{"compound": "monoclinic Ga4InAsSb4", "space_group": "Cm", "method": "DFT-PBEsol", "bulk modulus [GPa]": 52}
{"compound": "(100) monoclinic MnBaAs2O8 surface", "space_group": "C2/m", "system": "film thickness 4.0 Å", "method": "DFT (r2SCAN)", "remark": "not the ground state", "mean distance to the nearest neighbour [Å]": 1.797, "distance between the film's outermost nuclei [Å]": 3.267, "shortest distance between two atoms [Å]": 1.650}
{"compound": "triclinic Ti2Sc2N3", "space_group": "P-1", "system": "oxygen dopant on a nitrogen site (next to 4 Sc and 2 Ti), 1 in every 15 substituted", "method": "DFT (LDA)", "density of states within about 0.4 eV of the Fermi level [states/eV per atom]": 0.412}
{"compound": "tetragonal TiGeO4", "space_group": "I4_1/a", "method": "rSCAN", "remark": "doubtful: it includes the strain energy of another functional's geometry", "formation energy [eV per atom]": -2.5}
{"compound": "W3MoO8", "space_group": "Cm", "system": "neutral W vacancy (site 3 of 3), 36-atom cell", "method": "PBEsol+DMFT", "largest lasting moment of a d shell in the paramagnet [μB]": 0.012, "largest instantaneous moment of a d shell [μB]": 1.589}
{"compound": "V5BGe3", "space_group": "P63/mcm", "system": "Ga substituting for B, 1 in 4", "method": "DFT (r2SCAN)", "lattice constant a [Å]": 7.342, "lattice constant c [Å]": 4.963, "mean distance from the doped site to its 6 nearest neighbours [Å]": 2.387, "change in volume per atom [%]": 2.283}
{"compound": "monoclinic RuLiO3", "space_group": "C2/m", "system": "neutral ruthenium antisite on the lithium site, 30 atoms/cell", "method": "DFT-PBEsol", "density of states within about 0.4 eV of the Fermi level [states/eV per atom]": 0.525}
{"compound": "monoclinic ZrTeS4", "space_group": "P2/m", "system": "free-standing 2D crystal, layer count 1", "method": "HSE06+D3", "cleavage energy [J/m²]": 0.2}
{"compound": "cubic SnCa12Si3O4", "space_group": "Im-3m", "method": "hybrid DFT (HSE06)", "remark": "doubtful: it includes the strain energy of another functional's geometry", "energy of mixing from Ca3SnO and Ca3SiO in the Pm-3m structure [meV/atom]": 2.610}
{"compound": "TiTa4NbGe3", "space_group": "R3", "method": "hybrid DFT (HSE06)", "volume [Å³ per atom]": 18}
{"compound": "cubic FeRbCs2F6", "space_group": "Fm-3m", "method": "DFT (r2SCAN)", "lattice constant a [Å]": 9.224}
{"compound": "monoclinic InAlScYN4", "space_group": "Cm", "method": "SevenNet-0 (machine-learned potential)", "formation energy [eV per atom]": -1.1}